DFT results

Within revPBE, Al2SiO5 [C2/c] (remark: doubtful: it includes the strain energy of another functional's geometry) is found to have a structural energy difference relative to the P-1 form of 98.05 meV/atom. Within EAM (force field), eta2-CuAl is found to have a structural energy difference relative to the P-1 form of 0.00 meV/atom.